Task: estimate the MS2 result for BaYCu$_{2}$Ge$_{2}$ (P$\bar{3}$m1).
Answer: D(E) averaged from about 0.2 eV below to about 0.2 eV above E$_{F}$ 0.458 states/eV per atom

Q: What does vdW-DF2 give for Sn$_{2}$NbTe$_{2}$ (I4/mmm)?
A: The D(E) averaged from about 0.2 eV below to about 0.2 eV above E$_{F}$ is 0.792 states/eV per atom.

Task: estimate the optB86b-vdW result for Ni$_{6}$SiSb (P4/mmm).
Answer: D(E) averaged from about 0.2 eV below to about 0.2 eV above E$_{F}$ 0.558 states/eV per atom

Task: estimate the PBEsol+SOC result for TiCoCuAl (Pmmm).
Answer: D(E) averaged from about 0.2 eV below to about 0.2 eV above E$_{F}$ 0.794 states/eV per atom

Task: estimate the HSE06 result for WAl$_{5}$ (R32) (+3.6% strain applied along the [1$\bar{1}$00] axis).
Answer: D(E) averaged from about 0.2 eV below to about 0.2 eV above E$_{F}$ 0.221 states/eV per atom, strain energy 9.225 meV atom⁻¹ and σ (uniaxial, tension positive) 5.087 GPa

Task: estimate the HSE06 result for PdCoO$_{2}$ delafossite (+2.4% shear, axes [11$\bar{2}$0] and [1$\bar{1}$00]).
Answer: D(E) averaged from about 0.2 eV below to about 0.2 eV above E$_{F}$ 0.078 states/eV per atom

Q: What does LDA give for Sc$_{2}$Pb (P6$_{3}$/mmc)?
A: The D(E) averaged from about 0.2 eV below to about 0.2 eV above E$_{F}$ is 1.614 states/eV per atom.

Task: estimate the PBEsol result for GeSiC (P3m1) (-3% strain along [0001], no Poisson relaxation).
Answer: D(E) averaged from about 0.2 eV below to about 0.2 eV above E$_{F}$ 0.193 states/eV per atom, strain energy 12.34 meV atom⁻¹ and σ (uniaxial, tension positive) -9.761 GPa

Task: estimate the WC result for Zr$_{4}$NiSn (I422).
Answer: D(E) averaged from about 0.2 eV below to about 0.2 eV above E$_{F}$ 1.232 states/eV per atom

Task: estimate the LDA (VWN) result for Ti$_{2}$WIn (P4/mmm).
Answer: D(E) averaged from about 0.2 eV below to about 0.2 eV above E$_{F}$ 0.679 states/eV per atom and Fermi-surface average of v$_{F}$ 3.341 10⁵ m/s

Q: What does HISS give for Ge9C (R3m) (on the lattice of Si9C)?
A: The D(E) averaged from about 0.2 eV below to about 0.2 eV above E$_{F}$ is 0.029 states/eV per atom.

Q: What does SCAN give for TaRhNi$_{2}$ (P4/mmm)?
A: The D(E) averaged from about 0.2 eV below to about 0.2 eV above E$_{F}$ is 0.243 states/eV per atom and the Fermi-surface average of v$_{F}$ is 3.136 10⁵ m/s.

Q: What does HISS give for Ni2AuAl (P4/mmm)?
A: The D(E) averaged from about 0.2 eV below to about 0.2 eV above E$_{F}$ is 0.142 states/eV per atom.

Q: What does HSE06 give for Pt$_{2}$Cu$_{3}$ (R$\bar{3}$m) (biaxial ε$_{∥}$ = +1.2%, (0001) plane)?
A: The D(E) averaged from about 0.2 eV below to about 0.2 eV above E$_{F}$ is 0.286 states/eV per atom, the strain energy is 4.742 meV atom⁻¹ and the mean in-plane stress (negative in compression) is 4.523 GPa.

Q: What does HSE06 give for TiNi$_{4}$ (I4/m)?
A: The D(E) averaged from about 0.2 eV below to about 0.2 eV above E$_{F}$ is 0.774 states/eV per atom, the polycrystalline shear modulus in the Voigt-Reuss-Hill approximation is 62.32 GPa, the isotropic Young's modulus in the Voigt–Reuss–Hill (VRH) scheme is 169.7 GPa, the C$_{11}$ is 276.5 GPa, the C$_{12}$ is 153.6 GPa and the C$_{13}$ is 182.6 GPa.

Task: estimate the MGGAC result for zirconium digermanide (ZrGe$_{2}$) (Fddd) (same cell size and shape as TaGe$_{2}$).
Answer: D(E) averaged from about 0.2 eV below to about 0.2 eV above E$_{F}$ 0.279 states/eV per atom

Q: What does MS1 give for Nb$_{2}$CSb (P6$_{3}$/mmc) (same cell size and shape as Hf$_{2}$CSb)?
A: The D(E) averaged from about 0.2 eV below to about 0.2 eV above E$_{F}$ is 0.679 states/eV per atom.

Task: estimate the TPSS result for BaLaNi$_{2}$P$_{2}$ (P$\bar{3}$m1) (same cell size and shape as BaLaNi$_{2}$As$_{2}$).
Answer: D(E) averaged from about 0.2 eV below to about 0.2 eV above E$_{F}$ 0.437 states/eV per atom

Task: estimate the HSE06 result for TiMo$_{2}$Sb (Ama2).
Answer: D(E) averaged from about 0.2 eV below to about 0.2 eV above E$_{F}$ 0.421 states/eV per atom

Q: What does HISS give for PdCu (R$\bar{3}$m) (same cell size and shape as PdAg)?
A: The D(E) averaged from about 0.2 eV below to about 0.2 eV above E$_{F}$ is 0.337 states/eV per atom and the Fermi-surface average of v$_{F}$ is 8.304 10⁵ m/s.

Q: What does r2SCAN+SOC give for B19 MoIr (Pmma)?
A: The D(E) averaged from about 0.2 eV below to about 0.2 eV above E$_{F}$ is 0.678 states/eV per atom and the Fermi-surface average of v$_{F}$ is 5.432 10⁵ m/s.

Task: estimate the PBEsol result for Fr$_{2}$RhF$_{5}$ (P4/mmm) (biaxial ε$_{∥}$ = -3%, (001) plane).
Answer: D(E) averaged from about 0.2 eV below to about 0.2 eV above E$_{F}$ 0.770 states/eV per atom, spin polarization near E$_{F}$ -28.28 %, maximum spin magnetic moment on a single atom 0.143 μB, strain energy 5.042 meV atom⁻¹ and mean in-plane stress (negative in compression) -1.217 GPa

Q: What does r2SCAN+rVV10 give for Ta5Fe (P4/mmm) (-2.4% biaxial strain in the (100) plane)?
A: The D(E) averaged from about 0.2 eV below to about 0.2 eV above E$_{F}$ is 0.885 states/eV per atom, the spin polarization near E$_{F}$ is 6.13 %, the maximum spin magnetic moment on a single atom is 1.640 μB, the strain energy is 15.88 meV atom⁻¹ and the mean in-plane stress (negative in compression) is -6.221 GPa.

Q: What does AM05 give for NaRbAu2 (P4/mmm)?
A: The D(E) averaged from about 0.2 eV below to about 0.2 eV above E$_{F}$ is 0.128 states/eV per atom.